DFT results

C10H7Fe2NO7Se2 (P-1) by r2SCAN+rVV10 -> volume 12.7 Å³ per atom
Li2PuN2 (P-3m1) by r²SCAN -> interband ε2 (3 eV) 2.8, interband ε2 (5 eV) 6.3
Cr3PdPt12 (P4/mmm) by r²SCAN -> volume 14.9 Å³ per atom
InSiP3 (Pnma) by r²SCAN -> electrons per atom (filled shells, In 5s) 1.0, band centre from the valence band top (filled shells, In 5s) -6.70 eV, electrons per atom (filled shells, In 5p) 1.7, electrons per atom (filled shells, Si 3p) 2.4, electrons per atom (filled shells, P 3p) 3.6, band centre from the valence band top (filled shells, P 3p) -4.09 eV
D019 NbCo3 by r²SCAN -> formation energy -0.02 eV per atom; vs experiment: NbCo3 (phase not stated): formation enthalpy -14.1 kcal/mol (298 K)
BaCo(CO3)2 (P-1) by r2SCAN+U -> hole mass (at 4° from b) 2.8 m_e, hole mass (at 2° from the normal to the bc plane) 5.3 m_e, hole mass (at 16° from the normal to the ab plane) 29 m_e
Ti2In2C (R-3m) by r²SCAN -> interband ε2 (0.5 eV) 33, interband ε2 (0.75 eV) 33, interband ε2 (1 eV) 17, interband ε2 (1.25 eV) 17, interband ε2 (1.5 eV) 29, interband ε2 (2 eV) 23
Ti4SnSe8 (R-3m) by r²SCAN -> nearest neighbours (Ti–Se) 2.57 Å, nearest neighbours (Sn–Se) 2.89 Å
KBiHg2F8 (Pmmm) by r2SCAN shifted to the HSE06 gap -> refractive index at 589 nm (along a) 1.73, refractive index at 589 nm (along b) 1.76, refractive index at 589 nm (along c) 1.76
Rb2U2PuS6 (C2/m) by HSE -> calculated least direct gap 0.58 eV
MnIrO6 (C2), iridium-193 Mössbauer spectra by r2SCAN+rVV10 -> isomer shift against Ir metal (Ir) 1.88 mm/s
AcRhH6 (R-3m) by r²SCAN -> quadrupole coupling size (H) 0.072 MHz, highest NQR line (H) 0.060 MHz
Rb2MgMnH6 (P-3m1) by r²SCAN -> distance to the next valence band of its spin 0.38 eV
C10H11N3O2 (P-1) by r2SCAN+rVV10 -> electrons per atom (filled shells, N 2p) 2.9, band centre from the valence band top (filled shells, N 2p) -6.39 eV
usovite-type Ba2CaCoV2F14 by r2SCAN+U -> nearest neighbours (V–F) 1.90 Å, nearest neighbours (Co–F) 1.99 Å, nearest neighbours (Ca–F) 2.23 Å, nearest neighbours (Ba–F) 2.66 Å
Pt6AuZn (P4/mmm) by r²SCAN (remark: metallic, and in good metals electrons carry most of the heat) -> bulk over shear modulus 4.21, longitudinal sound speed 4.00 km/s, transverse sound speed 1.70 km/s, mean sound speed 1.92 km/s, Debye temperature 231 K, minimum lattice thermal conductivity 0.67 W/(m K)